Simulation summary

Crystal & Space group & Case & Method & Remark & Result \\
\hline
tetragonal Cu2K2Si3C & No. 107 & - & PET-OMAD-S (machine-learned potential) & doubtful: the cell and its end members may not have kept one structure & excess enthalpy over a mechanical mixture of P4/mmm KCuC2 and P4/mmm KCuSi2 122.7 meV/atom \\
monoclinic ZnHgCdS3 & No. 4 & (100) face, slab thickness = 12.0 Å & DFT (PBEsol) & - & E_vac − E_VBM 5.84 eV \\
cubic Al5ZnS8 & No. 216 & Se at the S position (next to 3 Al and 1 Zn), 1 in every 32 substituted & PET-MAD-S 1.6 (machine-learned potential) & - & ΔE_sub 0.63 eV \\
rhombohedral GaNiMgSr & No. 160 & neutral Ni-on-Mg antisite defect, relative to the pure elements, supercell of 32 atoms & DFT (r2SCAN) & - & defect formation energy 0.23 eV \\
tetragonal Al3PdCe & - & (100) face, slab thickness = 8.5 Å & DFT (r2SCAN) & - & surface energy 1.49 J/m² \\
tetragonal InPt3La2Ge4 & No. 115 & neutral missing Ge atom (site 1 of 3), relative to the pure elements, supercell of 30 atoms & SG4 & doubtful: it includes the strain energy of another functional's geometry & defect formation energy 2.16 eV \\
tetragonal Al3Zn4AuSr2 & No. 115 & neutral missing Sr atom, periodic cell with 40 atoms & hybrid DFT (HSE06) & - & mean density of states in a window of roughly ±0.4 eV centred on E_F 0.346 states/eV per atom \\
tetragonal CoFe5Mn2 & No. 107 & - & DFT (r2SCAN) & doubtful & C44 81.98 GPa; Poisson's ratio (Voigt–Reuss–Hill average) 0.356; speed of sound (longitudinal, polycrystalline) 5.318 km/s; polycrystalline transverse sound velocity 2.515 km/s; Θ_D (elastic) 364.9 K \\
Pt3SnS8 & - & neutral Pt-on-S antisite defect (site 1 of 4) in a sheet, periodic cell with 36 atoms & DFT (PBEsol) & doubtful & EA 4.70 eV \\
SrCaCu2As2 & P-3m1 & (11-20) surface, 6.3 Å film & DFT (r2SCAN) & - & EA 3.49 eV \\
tetragonal yttrium nickel borocarbide & No. 139 & - & DFT (LDA) & - & mean density of states in a window of roughly ±0.4 eV centred on E_F 0.420 states/eV per atom \\
rhombohedral ordered Cd0.8Hg0.2S0.8Se0.2 & No. 160 & - & hybrid DFT (HSE06) & - & calculated E_g 1.34 eV \\
monoclinic Sn2Au2Pd & No. 15 & - & hybrid DFT (HSE06) & doubtful: it includes the strain energy of another functional's geometry & enthalpy of formation -0.24 eV/atom \\
Ba3Ti2PbO9 & P-3m1 & F substituting for O (next to 2 Ti), 1 in 18 & DFT (PBEsol) & - & unit cell dimension a 5.785 Å; unit cell dimension c 7.134 Å; doped-site bond distance d_avg, averaged over the 2 nearest neighbours 2.235 Å; change in average atomic volume 2.833 % \\
tetragonal Zn4Pt3Rh & No. 123 & Pd at the Pt position (site 2 of 3), dopant: Pd, 16.7% & r²SCAN+SOC & - & mean density of states in a window of roughly ±0.4 eV centred on E_F 0.233 states/eV per atom \\
tetragonal SnAg2Mg & No. 123 & In at the Sn position, 1 in every 8 substituted & hybrid DFT (HSE06) & - & mean density of states in a window of roughly ±0.4 eV centred on E_F 0.250 states/eV per atom \\
L12 Pt3Fe & - & Si at the Fe position, 1 in every 8 substituted & TM & not the ground state & mean density of states in a window of roughly ±0.4 eV centred on E_F 0.932 states/eV per atom; spin polarization around the Fermi energy -30.69 %; net spin magnetization integrated over the cell 31.19 μ_B; largest single-site spin moment (m_max) 3.299 μ_B \\
hexagonal In2MgP2 & No. 194 & (10-10) face, slab thickness = 6.8 Å & DFT (r2SCAN) & - & mean density of states in a window of roughly ±0.2 eV centred on E_F 0.785 states/eV per atom \\
monoclinic AlGa2P3 & No. 5 & (100) face, slab thickness = 17.3 Å & DFT (r2SCAN) & - & EA 4.23 eV \\
trigonal Ti4CSb2P & No. 164 & Ge at the Sb position, 1 in every 8 substituted & MGGAC & - & mean density of states in a window of roughly ±0.4 eV centred on E_F 0.598 states/eV per atom \\
tetragonal GaScCa & No. 129 & neutral N interstitial defect, relative to the pure elements, supercell of 24 atoms & hybrid DFT (HSE06) & doubtful: it includes the strain energy of another functional's geometry & defect formation energy -1.32 eV \\
Al6PdLa2 & - & (10-10)-cut slab, film thickness ~10 Å, plane indexed on the ordered lattice, In replacing the outermost Al atoms & hybrid DFT (HSE06) & - & mean density of states in a window of roughly ±0.2 eV centred on E_F 0.352 states/eV per atom \\
rhombohedral Ni3Mg2B & No. 166 & Al at the Ni position, 1 in every 12 substituted & DFT (LDA) & doubtful: it includes the strain energy of another functional's geometry & ΔE_sub 0.13 eV \\
monoclinic ZrLaTe3 & No. 12 & (100) face, slab thickness = 12.6 Å & HSE12s & doubtful: it includes the strain energy of another functional's geometry & surface energy 0.27 J/m² \\